We ran DFT (r2SCAN) on monoclinic RaBeSiO₄ in Cm and found that its zz component of the Ra electric-field-gradient tensor in its principal axis system is 11.1 ×10²¹ V/m², its Ra-site field-gradient asymmetry parameter is 0.40, its zz component of the Be electric-field-gradient tensor in its principal axis system is 0.024 ×10²¹ V/m², its Be-site field-gradient asymmetry parameter is 0.65, its abs(C_Q) for Be is 0.031 MHz and its highest ν_NQR(Be) is 0.016 MHz.
We ran DFT (r2SCAN) on hexagonal CaRh₃ZnGa in P6̄m2 and found that its mean Bader basin volume V_Bader of Ca is 13.8 Å³, its mean Bader basin volume V_Bader of Rh is 20.4 Å³, its mean Bader basin volume V_Bader of Zn is 12.9 Å³ and its mean Bader basin volume V_Bader of Ga is 13.6 Å³.
When hexagonal DyNiIn in P6̄2m is calculated with DFT (r2SCAN), the compression modulus is 95 GPa.
We ran DFT (r2SCAN) on LaFeGe2 in P-1 and found that its worst-axis resistivity scaling figure of merit ρ_0 × λ is 60.1 ×10⁻¹⁶ Ω m².
We ran DFT (r2SCAN) on tetragonal LiCuAu₂ in P4/mmm and found that its volume-specific absorption cross-section σ_abs/V of a small sphere in H₂O (400–700 nm) is 25 μm²/μm³ and its volume-specific absorption cross-section σ_abs/V of a small sphere in H₂O (700–1350 nm) is 1.4 μm²/μm³.
When Hg7P6Br4 in P21/c is calculated with DFT (r2SCAN), the formation energy from the elements is -0.30 eV/atom.
When tetragonal Ag₂AuGa in P4/mmm is calculated with DFT (r2SCAN), the volume-specific absorption cross-section σ_abs/V of a small sphere in H₂O (400–700 nm) is 21 μm²/μm³ and the volume-specific absorption cross-section σ_abs/V of a small sphere in H₂O (700–1350 nm) is 2.2 μm²/μm³.
When monoclinic LaAu₃Ga₂ in C2/m is calculated with DFT (r2SCAN), the real part ε_1 of the complex permittivity for 633 nm light is -9.2 and the Im(ε) at 633 nm is 16.
We ran r2SCAN+rVV10 on Bi4Te2O9Br2 in P4mm and found that its zz component of the Br electric-field-gradient tensor in its principal axis system is -0.88 ×10²¹ V/m², its Br-site field-gradient asymmetry parameter is 0.37, its abs(C_Q) for Br is 6.59 MHz and its highest ν_NQR(Br) is 3.37 MHz.
When rhombohedral La₂TaIr₃ in R3̄m is calculated with DFT (r2SCAN), the g(E_F) is 0.55 per eV per atom.
When cubic V₆IrPd in Pm3̄ is calculated with DFT (r2SCAN), the lightness (L*) is 85, the a* coordinate in CIELAB color space is 0.00, the CIELAB b* is 4 and the C* (CIELAB color) is 4.
We ran DFT (r2SCAN) on tetragonal Y₂MnIr₄Ga₃ in P4̄m2 and found that its 4s-projected electron count per Ga site in the occupied bands is 1.2, its centre of gravity of the occupied Ga 4s states with respect to the Fermi energy is -7.38 eV, its 4p-projected electron count per Ga site in the occupied bands is 2.3 and its centre of gravity of the occupied Ga 4p states with respect to the Fermi energy is -3.55 eV.
When cubic Ba₆Sn₂NS in Fm3̄m is calculated with r2SCAN+rVV10, the average net Bader charge per Ba atom is 1.23 e, the average net Bader charge per Sn atom is -2.01 e, the average net Bader charge per N atom is -1.89 e and the average net Bader charge per S atom is -1.49 e.
We ran r2SCAN+rVV10 on triclinic C₃H₁₁N₆O₃PS₂ in P1̄ and found that its bandgap pressure coefficient α_P is -54.0 meV/GPa, its calculated volumetric deformation potential of the energy gap is 0.85 eV, its calculated rate of change of the minimum vertical gap with the natural logarithm of volume is 0.84 eV and its bulk modulus under hydrostatic loading is 15.8 GPa.
We ran DFT (r2SCAN) on Ag6CdF12 in R-3 and found that its plasma frequency is 0.57 eV, its v_F,rms is 0.72 ×10⁵ m/s, its ρλ is 115 ×10⁻¹⁶ Ω m², its lowest plasma frequency ω_p is 0.47 eV, its plasma frequency along the direction where it is highest is 0.62 eV and its resistivity scaling figure of merit ρλ for the best axis is 102 ×10⁻¹⁶ Ω m².
We ran DFT (r2SCAN) on monoclinic NiV₂Te₄ in C2/m and found that its worst-axis resistivity scaling figure of merit ρ_0 × λ is 112 ×10⁻¹⁶ Ω m².